{"formula": "shorted metal-insulator-metal capacitor with CoSi2(110) electrodes and a wurtzite AlN(0001) dielectric", "case": "8 cation planes thick, fluorite-type CoSi2 strained to fit the film, abrupt single-domain model, at the interface that the polarization points away from", "xc": "r2SCAN+rVV10", "remark": "not checked against measurements", "areal density of contacts from the film's N to the electrode's Si [per nm²]": 9.6, "shortest length of contacts from the film's N to the electrode's Si [Å]": 1.84, "mean length of contacts from the film's N to the electrode's Si [Å]": 1.90, "areal density of contacts from the film's N to the electrode's Co [per nm²]": 7.2, "shortest length of contacts from the film's N to the electrode's Co [Å]": 2.06, "mean length of contacts from the film's N to the electrode's Co [Å]": 2.20}
{"formula": "non-crystalline Ga-Zn oxide of metal composition Ga:Zn = 1:1", "case": "O atom (bonded to 1 Ga and 3 Zn; 3.88 Å from the defect) at interstitial H (charge -1; as H on metal; nearest metals Zn at 1.6 Å, Zn at 1.9 Å, Ga at 2.2 Å, Ga at 3.0 Å and Ga at 3.1 Å)", "xc": "r2SCAN meta-GGA", "remark": "not checked against measurements; a learned potential made the glass; usually not the lowest form at this charge; without the cell's charged background, about 0.2 eV higher per unit of positive charge; with the core hole its sign may differ", "initial-state O 1s binding-energy shift (relative to its element's mean in the defect-free film) [eV]": -0.10, "initial-state O 1s binding-energy shift (relative to the same atom without the defect) [eV]": -0.16}
{"formula": "a free-standing (011) film of 8 cation layers cut from monoclinic (P21/c) ZrO2", "case": "with 1 H2O taken up on each face per 38 Å² cell", "xc": "PBEsol on r2SCAN+rVV10 geometries", "remark": "not checked against measurements", "energy relative to the bulk monoclinic (P21/c) phase and free H2O at 0 K [meV per cation]": 193.3}
{"formula": "beta-N4Si3", "case": "As atom occupying a Si lattice site (As_Si), charge 0, spin 1/2, about Cs symmetry, nucleus: Si with 4 N at 1.73 Å, 3.13 Å from the atom with the most spin", "xc": "r2SCAN on HSE06 geometries", "remark": "this charge is never the stable one; the isotropic part lacks core polarization", "isotropic ²⁹Si hyperfine coupling a [MHz]": -18.3, "axial ²⁹Si hyperfine coupling b (A∥ = a + 2b) [MHz]": -1.52}
{"formula": "amorphous InGaZnO4", "case": "O atom (bonded to 1 In, 1 Ga and 1 Zn; 2.55 Å from the defect) at interstitial H (charge -1; as H on metal; nearest metals Ga at 1.5 Å, Zn at 2.3 Å, Ga at 2.5 Å, Ga at 2.9 Å and Zn at 3.0 Å)", "xc": "r2SCAN meta-GGA", "remark": "not checked against measurements; a learned potential made the glass; the structure isn't a minimum in HSE06; usually not the lowest form at this charge; without the cell's charged background, about 0.2 eV higher per unit of positive charge; with the core hole its sign may differ", "initial-state O 1s binding-energy shift (relative to its element's mean in the defect-free film) [eV]": 0.23, "initial-state O 1s binding-energy shift (relative to the same atom without the defect) [eV]": 0.17}
{"formula": "reaction 3 IrF6(g) + 35/4 SiH4(g) → Ir3Si5(s) + 15/4 SiF4(g) + 16 H2(g) + 3 HF(g)", "xc": "r2SCAN+rVV10//rev-vdW-DF2", "remark": "this method missed its lab check, putting depositions too far uphill", "electronic reaction energy [eV]": -44.62, "reaction free energy with each gas at 1 bar (200 °C) [eV]": -50.39, "reaction free energy with each gas at 1 bar (300 °C) [eV]": -51.53, "reaction free energy with each gas at 1 bar (400 °C) [eV]": -52.71}
{"formula": "amorphous mixed oxide of indium, gallium and zinc in the atomic proportions 1:1:2", "case": "O atom (of a hydroxyl; neighbours Zn at 2.06 Å (which has 5 O), Zn at 2.12 Å (5 O), In at 2.20 Å (5 O); H at 0.995 Å; 1.0 Å from the defect) at interstitial H (charge -1; as a hydroxyl; nearest metals In at 2.5 Å, In at 2.6 Å, Zn at 2.6 Å, Zn at 2.8 Å and In at 2.9 Å)", "xc": "r2SCAN meta-GGA", "remark": "such values missed their lab check; a learned potential made the glass; metals trap two of the electrons, and in HSE06 such forms are almost never as stable as charge +1", "quadrupole coupling C_Q of ¹⁷O [MHz]": -4.50, "field-gradient asymmetry η": 0.74}
{"formula": "gaseous GaMe2(SH)⁺", "case": "doublet, cation of: dimethyl(sulfanyl)gallium", "xc": "ωB97X-D3(BJ)", "zero-point energy [eV]": 2.196}
{"formula": "tetragonal (P42/nmc) HfO2 with Al on 12.5% of the cation sites and compensating vacancies on 3.12% of the O sites, with the dopants filling adjacent cation planes in turn, normal to the polar phase's a axis", "case": "σ = 0, Hf28Al4O62 supercell", "xc": "r2SCAN meta-GGA", "remark": "not checked against measurements; the tetragonal cell is distorted, and is tetragonal only on average", "computed band gap (counting any defect levels) [eV]": 4.92}
{"formula": "dehydrated amorphous SiO2 surface exposing strained silicon atoms and bearing 1.4 free OH groups per square nanometer", "case": "F atom (bonded to C; one of 3 alike) of intact adsorbed CF3COOH, adsorbed at a surface density of 0.69 × 10¹⁴ per cm²", "xc": "PBEsol ΔSCF on r2SCAN+rVV10 geometries", "remark": "not checked against measurements; one small patch, and a learned potential made the glass; the surface is metastable, as it has a lower form; at best metastable, as a reacted form is lower", "core-level F 1s binding-energy shift (relative to F bonded to C in gaseous CF3COOH) [eV]": 0.66}
{"formula": "wet-etch step in which H3PO4 in water breaks the Ge-O bond of the GeO2 cluster model GeCl(OH)2-OGeH3", "case": "extra explicit waters: 3, etchant: 1 M, mechanism: associative", "xc": "LC-ωPBE-D3(BJ)/SMD//B3LYP-D4", "remark": "this method missed its lab check", "Gibbs energy of the reactant complex relative to the separated reactants (25 °C) [kJ/mol]": 15.8, "Gibbs energy of the first transition state relative to the separated reactants (Ge-O forms, 25 °C) [kJ/mol]": 25.5, "Gibbs energy of the first intermediate relative to the separated reactants (adduct, 25 °C) [kJ/mol]": 11.2, "Gibbs energy of the second transition state relative to the separated reactants (H transfer, 25 °C) [kJ/mol]": 21.2, "Gibbs energy of the second intermediate relative to the separated reactants (adduct, 25 °C) [kJ/mol]": 20.4, "Gibbs energy of the product complex relative to the separated reactants (25 °C) [kJ/mol]": 41.2}
{"formula": "Al2Cu", "sg": "I4/mcm, tetragonal", "case": "Ru atom occupying a Cu lattice site (Ru_Cu)", "xc": "r2SCAN + defect scattering theory", "remark": "not checked against measurements", "residual resistivity in the dilute limit (averaged over directions) [μΩ cm per at.%]": 7.89, "residual resistivity in the dilute limit (along a) [μΩ cm per at.%]": 7.95, "residual resistivity in the dilute limit (along c) [μΩ cm per at.%]": 7.76}
{"formula": "ionization equilibrium [TaF(OH)5]⁻ ⇌ H⁺ + [TaOF(OH)4]²⁻ in water", "xc": "ωB97M-V/C-PCM//B3LYP-D4 with no outer waters and a literature proton hydration energy", "remark": "the same calculation in ωB97M-V/SMD missed its lab check", "pKa at 25 °C": 15.2}
{"formula": "interstitial O in amorphous In-Ga-O with an In/Ga atomic ratio of 1/1", "case": "at a site where it rests at charge 0 as a peroxide ion, with O bonded to Ga at 1.95 Å, and O bonded to Ga at 1.92 Å, Ga at 1.96 Å, Fermi level at the conduction band minimum, against ½O2", "xc": "r2SCAN meta-GGA", "remark": "a learned potential made the glass; not checked against measurements, and a related check on crystals missed; a single hole may be bound too weakly; one site in one model", "formation energy (charge -1) [eV]": -0.16}
{"formula": "Al3Ti", "sg": "I4/mmm, tetragonal", "case": "La atom occupying a Ti lattice site (La_Ti)", "xc": "r2SCAN meta-GGA", "remark": "not checked against measurements", "solution energy (against bulk La and bulk Ti) [eV]": 2.89}
{"formula": "diffusion of the Si vacancy along the coincidence interface of tetragonal MoSi2(110) with two sheets of graphene", "case": "4:13 interface supercell, layers twisted by 13.9°, graphene lattice strained 2.1% and 1.8%", "xc": "r2SCAN+rVV10", "remark": "the same calculation in r2SCAN missed its lab check; an idealized interface", "segregation energy from the same defect in bulk MoSi2 (negative if bound) [eV]": -1.73}